With RPBE on rescaled r2SCAN geometries, we obtain for a freestanding 1.86-nm-thick (111)-oriented thin film of Cu [Fm-3m] (slab of 9 atomic layers, ordered H adlayer (9 atoms/nm²) on the top surface, 300 K, transport along [1-21]) (remark: not checked against measurements) a width-normalized ballistic conductance of 21.0 G₀/nm, a ballistic electrical conductance divided by cross-section area of 0.853 ×10¹⁵ S/m², a ballistic G/A as a fraction of the bulk value of 0.795, a conductivity relative to bulk at the same constant relaxation time of 0.591 and a G_bal/G_bal,clean along the same crystal direction of 0.812.

With RPBE on rescaled r2SCAN geometries, we obtain for a freestanding 2.95-nm-thick (110)-oriented thin film of AlRu [Pm-3m] (slab of 14 atomic layers, ordered O adlayer (7.9 atoms/nm²) on the top surface, 300 K, transport along [1-10]) (remark: not checked against measurements; functionals differ widely on its moments) a width-normalized ballistic conductance of 31.5 G₀/nm, a ballistic electrical conductance divided by cross-section area of 0.815 ×10¹⁵ S/m², a ballistic G/A as a fraction of the bulk value of 0.614, a conductivity relative to bulk at the same constant relaxation time of 0.479 and a G_bal/G_bal,clean along the same crystal direction of 0.895.

With RPBE on rescaled PBEsol geometries, we obtain for a freestanding 0.49-nm-thick (11-20)-oriented thin film of Co [P63/mmc] (number of atomic layers: 4, T: 300 K, transport axis: [0001]) (remark: not checked against measurements) a ballistic conductance per unit width at E − EF = -0.2 eV of 7.71 G₀/nm, a ballistic conductance per unit width at E − EF = -0.1 eV of 6.86 G₀/nm, a ballistic conductance per unit width at E − EF = +0.1 eV of 7.18 G₀/nm and a ballistic conductance per unit width at E − EF = +0.2 eV of 7.54 G₀/nm.

With RPBE on rescaled r2SCAN geometries, we obtain for a free-standing 1.82 nm thick (110) film of NiAl [Pm-3m] (9 atomic layers, with 8.6 O atoms/nm² adsorbed in an ordered layer on the top face, 300 K, current along [1-10]) (remark: not checked against measurements) a width-normalized ballistic conductance of 13.6 G₀/nm, a ballistic electrical conductance divided by cross-section area of 0.569 ×10¹⁵ S/m², a ballistic G/A as a fraction of the bulk value of 0.571, a conductivity relative to bulk at the same constant relaxation time of 0.399 and a G_bal/G_bal,clean along the same crystal direction of 0.638.

Calculations on a freestanding 1.06-nm-thick (110)-oriented thin film of AlIr [Pm-3m] (slab of 5 atomic layers, ordered F adlayer (7.9 atoms/nm²) on the top surface, 300 K, transport along [001]) with PBEsol + non-self-consistent spin-orbit coupling on rescaled r2SCAN geometries (remark: not checked against measurements) yield a width-normalized ballistic conductance of 9.17 G₀/nm, a ballistic electrical conductance divided by cross-section area of 0.672 ×10¹⁵ S/m², a ballistic G/A as a fraction of the bulk value of 2.06, a conductivity relative to bulk at the same constant relaxation time of 1.90 and a G_bal/G_bal,clean along the same crystal direction of 0.902.

Calculations on a freestanding 1.05-nm-thick (110)-oriented thin film of AlRh [Pm-3m] (slab of 5 atomic layers, ordered N adlayer (8 atoms/nm²) on the top surface, 300 K, transport along [001]) with RPBE on rescaled r2SCAN geometries (remark: not checked against measurements; functionals differ widely on its moments) yield a width-normalized ballistic conductance of 8.37 G₀/nm, a ballistic electrical conductance divided by cross-section area of 0.608 ×10¹⁵ S/m², a ballistic G/A as a fraction of the bulk value of 1.27, a conductivity relative to bulk at the same constant relaxation time of 0.890 and a G_bal/G_bal,clean along the same crystal direction of 0.929.

With PBEsol on rescaled r2SCAN geometries, we obtain for a freestanding 3.98-nm-thick (110)-oriented thin film of Ta [Im-3m] (number of atomic layers: 17, T: 300 K, transport axis: [1-1-1]) (remark: not checked against measurements) a width-normalized ballistic conductance of 74.0 G₀/nm, a ballistic electrical conductance divided by cross-section area of 1.45 ×10¹⁵ S/m², a ballistic G/A as a fraction of the bulk value of 0.807 and a conductivity relative to bulk at the same constant relaxation time of 0.676.

With RPBE on rescaled r2SCAN geometries, we obtain for a freestanding 1.78-nm-thick (111)-oriented thin film of Ir [Fm-3m] (slab of 8 atomic layers, ordered F adlayer (7.8 atoms/nm²) on the top surface, 300 K, transport along [10-1]) (remark: not checked against measurements) a width-normalized ballistic conductance of 32.2 G₀/nm, a ballistic electrical conductance divided by cross-section area of 1.39 ×10¹⁵ S/m², a ballistic G/A as a fraction of the bulk value of 0.697, a conductivity relative to bulk at the same constant relaxation time of 0.517 and a G_bal/G_bal,clean along the same crystal direction of 0.821.

Calculations on a freestanding 0.46-nm-thick (111)-oriented thin film of W [Im-3m] (number of atomic layers: 5, T: 300 K, transport axis: [10-1]) with RPBE on rescaled r2SCAN geometries (remark: not checked against measurements; very sensitive to the Fermi level) yield a width-normalized ballistic conductance of 1.93 G₀/nm, a ballistic electrical conductance divided by cross-section area of 0.323 ×10¹⁵ S/m², a ballistic G/A as a fraction of the bulk value of 0.395 and a conductivity relative to bulk at the same constant relaxation time of 0.132.

With RPBE on rescaled r2SCAN geometries, we obtain for a freestanding 0.64-nm-thick (001)-oriented thin film of Si2Ti [Fddd] (axes chosen so that a < b < c, 3-atomic-layer slab, ordered nitrogen overlayer on the upper surface, coverage 5.1 atoms nm⁻², 300 K, current in the [1-10] direction) (remark: not checked against measurements) a ballistic conductance per unit width at E − EF = -0.2 eV of 3.28 G₀/nm, a ballistic conductance per unit width at E − EF = -0.1 eV of 2.89 G₀/nm, a ballistic conductance per unit width at E − EF = +0.1 eV of 3.23 G₀/nm and a ballistic conductance per unit width at E − EF = +0.2 eV of 4.22 G₀/nm.

Calculations on a freestanding 0.8-nm-thick (100)-oriented thin film of Al [Fm-3m] (number of atomic layers: 4, T: 300 K, transport axis: [011]) with RPBE on rescaled r2SCAN geometries (remark: not checked against measurements) yield a width-normalized ballistic conductance of 15.7 G₀/nm, a ballistic electrical conductance divided by cross-section area of 1.49 ×10¹⁵ S/m², a ballistic G/A as a fraction of the bulk value of 1.04 and a conductivity relative to bulk at the same constant relaxation time of 0.952.

Calculations on a freestanding 1.95-nm-thick (001)-oriented thin film of MoSi2 [I4/mmm] (15-atomic-layer slab, both surfaces Si-terminated, unrelaxed spacing of 1.29 Å to the subsurface Mo layer, T = 300 K, transport along [110]) with PBEsol + non-self-consistent spin-orbit coupling on rescaled r2SCAN geometries (remark: not checked against measurements) yield a width-normalized ballistic conductance of 5.50 G₀/nm, a ballistic electrical conductance divided by cross-section area of 0.219 ×10¹⁵ S/m², a ballistic G/A as a fraction of the bulk value of 1.81 and a conductivity relative to bulk at the same constant relaxation time of 1.55.

Calculations on a freestanding 1.25-nm-thick (001)-oriented thin film of SiTi [Pnma] (20-atomic-layer slab, Si/Ti-terminated on both sides with an as-cut spacing of 1.13 Å to the next Si/Ti layer, transport along [100] at 300 K) with PBEsol on rescaled r2SCAN geometries (remark: not checked against measurements) yield a ballistic conductance per unit width at E − EF = -0.2 eV of 4.25 G₀/nm, a ballistic conductance per unit width at E − EF = -0.1 eV of 3.09 G₀/nm, a ballistic conductance per unit width at E − EF = +0.1 eV of 3.55 G₀/nm and a ballistic conductance per unit width at E − EF = +0.2 eV of 3.73 G₀/nm.

With RPBE on rescaled r2SCAN geometries, we obtain for a free-standing 1.84 nm thick (111) film of CoSi2 [Fm-3m] (18 atomic layers, both faces Si-terminated and cut 0.77 Å above the next Co layer, with 8.2 N atoms/nm² adsorbed in an ordered layer on the top face, 300 K, current along [1-21]) (remark: not checked against measurements) a width-normalized ballistic conductance of 15.3 G₀/nm, a ballistic electrical conductance divided by cross-section area of 0.634 ×10¹⁵ S/m², a ballistic G/A as a fraction of the bulk value of 0.795, a conductivity relative to bulk at the same constant relaxation time of 0.620 and a G_bal/G_bal,clean along the same crystal direction of 0.797.

With RPBE on rescaled r2SCAN geometries, we obtain for a freestanding 0.66-nm-thick (111)-oriented thin film of Rh [Fm-3m] (slab of 3 atomic layers, ordered F adlayer (8 atoms/nm²) on the top surface, 300 K, transport along [10-1]) (remark: not checked against measurements) a ballistic conductance per unit width at E − EF = -0.2 eV of 13.9 G₀/nm, a ballistic conductance per unit width at E − EF = -0.1 eV of 14.5 G₀/nm, a ballistic conductance per unit width at E − EF = +0.1 eV of 12.7 G₀/nm and a ballistic conductance per unit width at E − EF = +0.2 eV of 13.0 G₀/nm.

Calculations on a freestanding 0.37-nm-thick (101)-oriented thin film of Al2Cu [I4/mcm] (6-atomic-layer slab, both surfaces Al-terminated, unrelaxed spacing of 0.34 Å to the subsurface Cu layer, T = 300 K, transport along [010]) with PBEsol on rescaled r2SCAN geometries (remark: not checked against measurements) yield a ballistic conductance per unit width at E − EF = -0.2 eV of 5.01 G₀/nm, a ballistic conductance per unit width at E − EF = -0.1 eV of 4.62 G₀/nm, a ballistic conductance per unit width at E − EF = +0.1 eV of 4.39 G₀/nm and a ballistic conductance per unit width at E − EF = +0.2 eV of 4.07 G₀/nm.

Calculations on a free-standing 1.11 nm thick (0001) film of MoP [P-6m2] (7 atomic layers, both faces Mo-terminated, with 5.5 N atoms/nm² adsorbed in an ordered layer on the top face, 300 K, current along [1-100]) with PBEsol + non-self-consistent spin-orbit coupling on rescaled r2SCAN geometries (remark: not checked against measurements) yield a ballistic conductance per unit width at E − EF = -0.2 eV of 8.02 G₀/nm, a ballistic conductance per unit width at E − EF = -0.1 eV of 7.95 G₀/nm, a ballistic conductance per unit width at E − EF = +0.1 eV of 7.04 G₀/nm and a ballistic conductance per unit width at E − EF = +0.2 eV of 6.19 G₀/nm.

Calculations on a free-standing 1.36 nm thick (110) film of WSi2 [I4/mmm] (6 atomic layers, 300 K, current along [1-1-1]) with RPBE on rescaled r2SCAN geometries (remark: not checked against measurements) yield a width-normalized ballistic conductance of 7.98 G₀/nm, a ballistic electrical conductance divided by cross-section area of 0.449 ×10¹⁵ S/m², a ballistic G/A as a fraction of the bulk value of 2.82 and a conductivity relative to bulk at the same constant relaxation time of 1.27.

Calculations on a freestanding 1.2-nm-thick (110)-oriented thin film of AlCo [Pm-3m] (slab of 6 atomic layers, ordered N adlayer (8.9 atoms/nm²) on the top surface, 300 K, transport along [001]) with DFT (PBEsol) (remark: not checked against measurements; the adsorbed layer is unstable against desorbing as molecules) yield a ballistic conductance per unit width at E − EF = -0.2 eV of 10.1 G₀/nm, a ballistic conductance per unit width at E − EF = -0.1 eV of 8.91 G₀/nm, a ballistic conductance per unit width at E − EF = +0.1 eV of 7.83 G₀/nm and a ballistic conductance per unit width at E − EF = +0.2 eV of 8.29 G₀/nm.

With r2SCAN meta-GGA, we obtain for a freestanding 1.89-nm-thick (111)-oriented thin film of Al3Sc [Pm-3m] (number of atomic layers: 8, T: 300 K, transport axis: [10-1]) (remark: not checked against measurements) a ballistic conductance per unit width at E − EF = -0.2 eV of 10.9 G₀/nm, a ballistic conductance per unit width at E − EF = -0.1 eV of 11.0 G₀/nm, a ballistic conductance per unit width at E − EF = +0.1 eV of 8.59 G₀/nm and a ballistic conductance per unit width at E − EF = +0.2 eV of 9.12 G₀/nm.

Calculations on a freestanding 0.95-nm-thick (111)-oriented thin film of Au [Fm-3m] (number of atomic layers: 4, T: 300 K, transport axis: [1-21]) with r2SCAN meta-GGA (remark: not checked against measurements) yield a width-normalized ballistic conductance of 10.8 G₀/nm, a ballistic electrical conductance divided by cross-section area of 0.881 ×10¹⁵ S/m², a ballistic G/A as a fraction of the bulk value of 1.02 and a conductivity relative to bulk at the same constant relaxation time of 1.03.

Calculations on a freestanding 0.63-nm-thick (0001)-oriented thin film of Si2V [P6222] (number of atomic layers: 3, T: 300 K, transport axis: [11-20]) with RPBE on rescaled r2SCAN geometries (remark: not checked against measurements) yield a width-normalized ballistic conductance of 2.01 G₀/nm, a ballistic electrical conductance divided by cross-section area of 0.244 ×10¹⁵ S/m², a ballistic G/A as a fraction of the bulk value of 0.586, a conductivity relative to bulk at the same constant relaxation time of 0.898 and a majority-spin ballistic conductance fraction G_maj/(G_maj + G_min) of 33 %.

Calculations on a free-standing 0.5 nm thick (010) film of NiSi [Pnma] (3 atomic layers, 300 K, current along [100]) with r2SCAN meta-GGA (remark: not checked against measurements) yield a ballistic conductance per unit width at E − EF = -0.2 eV of 4.21 G₀/nm, a ballistic conductance per unit width at E − EF = -0.1 eV of 3.76 G₀/nm, a ballistic conductance per unit width at E − EF = +0.1 eV of 4.15 G₀/nm and a ballistic conductance per unit width at E − EF = +0.2 eV of 4.77 G₀/nm.

With PBEsol on rescaled r2SCAN geometries, we obtain for a free-standing 0.48 nm thick (111) film of Nb [Im-3m] (5 atomic layers, 300 K, current along [1-21]) (remark: not checked against measurements) a ballistic conductance per unit width at E − EF = -0.2 eV of 4.15 G₀/nm, a ballistic conductance per unit width at E − EF = -0.1 eV of 3.95 G₀/nm, a ballistic conductance per unit width at E − EF = +0.1 eV of 4.13 G₀/nm and a ballistic conductance per unit width at E − EF = +0.2 eV of 4.49 G₀/nm.